DFT results

MnIr2O5 in Pmn21 / r²SCAN+U / cell volume per atom: 10.8 Å3/atom
trigonal Y<sub>10</sub>TiB<sub>16</sub>O<sub>3</sub> in P-3m1 / r²SCAN, harmonic / r2SCAN frequency of the lowest optical mode at Γ (negative values denote imaginary frequencies): 45 cm^-1 / maximum Γ-point phonon frequency ω<sub>max</sub> (r²SCAN, no non-analytic term correction): 702 cm^-1 / softest cell-doubling zone-boundary phonon in r2SCAN (imaginary frequencies given as negative): 23 cm^-1 / r2SCAN imaginary soft-mode frequency (most negative value, 0 if none): 0 cm^-1 / highest phonon frequency calculated with r2SCAN: 702 cm^-1 / mean vibrational frequency from the r²SCAN functional: 387 cm^-1
V2SiSe5 in P21/m / r²SCAN+rVV10 / volumetric mass density: 4.99 g/cm³ / energy relative to competing phases: 9 meV per atom / cohesion energy: 4.34 eV per atom
CrP2N5 in C2/c / r²SCAN+rVV10 / maximum magnetic moment on an individual atom: 0.86 Bohr magnetons / magnetic polarization J: 0.11 T / magnitude of the spin polarization at the Fermi level: 100 % / lowest energy among non-FM spin configurations, referenced to FM: 14 meV per magnetic atom
Fe3TaSe5 in P-1 / r²SCAN+rVV10 / volumetric mass density: 6.39 g/cm³ / energy relative to competing phases: 24 meV per atom / cohesion energy: 4.61 eV per atom
cubic ordered In<sub>0.25</sub>Al<sub>0.75</sub>P in P-43m / r²SCAN / shear modulus G: 46 GPa / Young's modulus: 117 GPa
triclinic CrNbO<sub>5</sub> in P1 / r²SCAN+U+rVV10 (remark: the magnetic order is undecided) / net magnetization: 0.00 μ_B/atom
triclinic NaFe<sub>4</sub>Sb<sub>12</sub> in P1 / r²SCAN / cell volume per atom: 24.5 Å3/atom
orthorhombic V<sub>2</sub>AlAs<sub>3</sub> in Amm2 / r²SCAN+rVV10 / volumetric mass density: 5.29 g/cm³ / cohesion energy: 4.31 eV per atom / DOS at the Fermi level: 0.297 per eV per atom
h-yttrium orthoferrite in P6<sub>3</sub>cm / r²SCAN / heat of formation: -2.79 eV per atom
Ru3B4 in P63/mmc / r²SCAN / cell volume per atom: 9.6 Å3/atom
Mn2FeGa7N10 in P-4m2 / GGA-PBEsol / maximum magnetic moment on an individual atom: 1.51 Bohr magnetons / magnetic polarization J: 0.00 T / magnitude of the spin polarization at the Fermi level: 0.00 % / lowest energy among non-FM spin configurations, referenced to FM: -22 meV per magnetic atom
rhombohedral Ca<sub>2</sub>Mg<sub>3</sub>CdNiS<sub>7</sub> in R3m / HSE / calculated E<sub>gap</sub>: 2.52 eV
orthorhombic LiGaO<sub>2</sub> (lithium gallate) in Cmc2<sub>1</sub>, NM calculation / r²SCAN+U / volumetric mass density: 5.01 g/cm³; vs experimental value: LiGaO2 (orthorhombic, Pna21): density = 4.175 g/cm³
rhombohedral Th<sub>3</sub>Ga<sub>2</sub>P<sub>2</sub> in R-3m / HSE / calculated E<sub>gap</sub>: 0.00 eV
La2FeMoO6 in P21/c / HSE / net magnetization: 0.80 μ_B/atom
triclinic La<sub>4</sub>Co<sub>3</sub>IO<sub>14</sub> in P1 / r²SCAN+U / calculated minimum vertical gap between the valence and conduction bands: 1.36 eV
monoclinic Sr<sub>2</sub>InAlO<sub>5</sub> in P2<sub>1</sub>/c / r²SCAN / heat of formation: -2.82 eV per atom
Li2HgSnTe4 in Pmn21 / r²SCAN+rVV10 / net magnetization: 0.00 μ_B/atom
monoclinic Fe<sub>12</sub>O<sub>15</sub>(OH)<sub>6</sub>·H<sub>2</sub>O in C2 / derived from the RPA on the spins' coupling (on r²SCAN+U's orbitals) / E<sub>FM</sub> − E<sub>AFM</sub> for the lowest antiparallel configuration (RPA): 208 meV per magnetic atom
cubic TiGeNOF<sub>9</sub> in P2<sub>1</sub>3 / DD-r²SCANH with spin-orbit coupling / calculated E<sub>gap</sub>: 9.03 eV
ScTaN2 in P63/mmc / r²SCAN / bulk modulus K: 293 GPa
monoclinic Sr<sub>6</sub>C in C2/m / r²SCAN (remark: the magnetic order is undecided) / net magnetization: 0.06 μ_B/atom
tetragonal BaMn<sub>2</sub>O<sub>4</sub> in I4<sub>1</sub>/a / r²SCAN / net magnetization: 0.00 μ_B/atom
monoclinic RbBi<sub>2</sub>VO<sub>6</sub> in Cc / r²SCAN+rVV10 / bulk modulus K: 48 GPa
trigonal Ca<sub>5</sub>Cu<sub>4</sub>S<sub>7</sub> in P-3m1 / r²SCAN / cell volume per atom: 19.5 Å3/atom
cubic Fe<sub>3</sub>Al (triiron aluminide) in Pm-3m / r²SCAN / maximum magnetic moment on an individual atom: 2.78 Bohr magnetons / magnetic polarization J: 1.80 T / magnitude of the spin polarization at the Fermi level: 59 % / lowest energy among non-FM spin configurations, referenced to FM: 77 meV per magnetic atom; vs experimental value: Fe3Al (D03, Fm-3m): ordered moment = 2.14 μB (for Fe, the other Fe site, not Fe1); Fe3Al (Fm-3m): saturation magnetisation = 1.1 T (293 K)
orthorhombic Mn<sub>3</sub>Pb in Cmcm / r²SCAN / bulk modulus K: 62 GPa
Pb2InGaTe5 in Cmc21 / r²SCAN+rVV10 / heat of formation: -0.33 eV per atom
orthorhombic MnPtCu in Pmmm / r²SCAN / maximum magnetic moment on an individual atom: 4.02 Bohr magnetons / magnetic polarization J: 0.00 T / magnitude of the spin polarization at the Fermi level: 3 % / lowest energy among non-FM spin configurations, referenced to FM: -191.7 meV per magnetic atom
Nb3Ge5 in P31 / r²SCAN / heat of formation: -0.28 eV per atom
orthorhombic KCuS in Cmcm / r²SCAN+rVV10 / volumetric mass density: 2.82 g/cm³ / energy relative to competing phases: 12 meV per atom / cohesion energy: 3.56 eV per atom